Simulation summary

Within hybrid DFT (HSE06), the C$_{12}$H$_{14}$N$_2$NiO$_4$(10$\bar{1}$) surface (C2/c) (half a layer of H termination above 0.5 H (out of C$_2$H), half a layer of H, half a layer of N, half a layer of C, half a layer of CH, half a layer of H, half a layer of H, H, H, half a layer of CH, half a layer of C, half a layer of N, half a layer of H, C$_2$H$_{0.5}$ (out of C$_2$H), O, half a layer of H and O, from the bulk band edges) is found to have a valence band maximum below the vacuum level of 6.5 eV. Within r2SCAN+rVV10, the SrGa$_2$Te$_4$(010) surface (Cccm) (half a layer of Sr termination above Te, from the bulk band edges) is found to have an electron affinity of 3.4 eV. A $\mathrm{Si_{Y}}$ center in cubic yttrium oxide was studied in PBE0, where its (2+/1+) thermodynamic transition level above the valence band edge equals 1.07 eV and its (1+/1−) thermodynamic transition level above the valence band edge equals 5.05 eV. Within r2SCAN+rVV10 with HSE06 band edges, a $\mathrm{Al_{Te}}$ center in BaAl$_2$Te$_4$ (P4/nbm) (at the defect's most favorable μ limit) (remark: further charges may be stable) is found to have a defect formation enthalpy with the Fermi energy at midgap of 2.88 eV. Within r2SCAN+rVV10, the BaSb$_3$(110) surface (C2/m) (Sb termination above Ba) is found to have a Δz of surface Sb (positive away from the slab center) of -0.27 Å. the Y$_2$FeCrO$_6$(10$\bar{1}$) surface (P2$_1$/c) (2 O termination above O, from the bulk band edges) was studied in hybrid DFT (HSE06), where its valence band maximum below the vacuum level equals 6.0 eV. A $\mathrm{V_{O}}$ center in bismuth oxyselenide (C2/c) was studied in hybrid DFT (HSE06) (remark: further charges may be stable), where its (2+/0) thermodynamic transition level above the valence band edge equals 1.48 eV and its (2+/0) thermodynamic transition level below the conduction band edge equals 0.13 eV. Within DFT (r2SCAN), the (0001) surface of LiTbSe2 (R-3m) (ending in half a plane of Li over Se) (remark: 4f levels left out) is found to have a tensile surface stress τ averaged over in-plane directions of -0.4 N/m. $\mathrm{Zr_{Al}}$-$\mathrm{Hf_{Al}}$ in α-alumina (R$\bar{3}$c) was studied in hybrid DFT (HSE06) (remark: some electrons of Hf_Al–Zr_Al(-3) may be the host's own; shallow levels aren't counted), where its min. stable charge state equals -3 e. Within hybrid DFT (HSE06), Mg on Sc's site in Sc3GaO6 (R-3) is found to have a (2+/1+) thermodynamic transition level above the valence band edge of 0.78 eV, a (2+/1+) thermodynamic transition level below the conduction band edge of 5.49 eV, a (1+/1−) thermodynamic transition level above the valence band edge of 1.03 eV and a (1+/1−) thermodynamic transition level below the conduction band edge of 5.23 eV. The Fe_Si + Si_Fe antisite pair in Fe$_{11}$Si$_5$ (Pm$\bar{3}$m) (charge: 0) was studied in DFT (r2SCAN), where its energy required to interchange two atoms on nearby lattice sites equals -0.74 eV. Interstitial oxygen diffusion in gallium antimonide (neutral charge state) was studied in hybrid DFT (HSE06), where its E$_{mig}$ for 3D diffusion equals 1.45 eV. Within DD-RSH-CAM, a $\mathrm{C_{Sb}}$ center in Hf$_2$Pd$_2$AlSb (I$\bar{4}$2d) is found to have an acceptor ionization energy (0/1−) of 0.05 eV and a (0/1−) thermodynamic transition level below the conduction band edge of 0.46 eV. Within r2SCAN+rVV10 with HSE06 band edges, a $\mathrm{V_{Te}}$ center in CdAlSbTe (R3m) (at the defect's most favorable μ limit) (remark: further charges may be stable) is found to have a formation energy (charge +2, Fermi level at VBM) of 0.99 eV, a formation energy (charge +1, Fermi level at VBM) of 1.73 eV, a formation energy (charge 0, Fermi level at VBM) of 1.44 eV, a formation energy (charge -1, Fermi level at VBM) of 2.78 eV, a formation energy (charge -2, Fermi level at VBM) of 4.06 eV and a formation energy (charge -3, Fermi level at VBM) of 6.44 eV. Within DFT (r2SCAN), the (010) face of calciborite (calcium metaborate) (O termination above Ca) is found to have a filled surface-state level above E$_v$ of 0.13 eV and a tensile surface stress τ averaged over in-plane directions of 0.7 N/m. A $\mathrm{P_{S}}$ center in hafnium disulfide (Fd$\bar{3}$m) was studied in r2SCAN with HSE06 band edges (remark: further charges may be stable), where its emission linewidth at room temperature for hole capture by the -1 charge state equals 0.33 eV.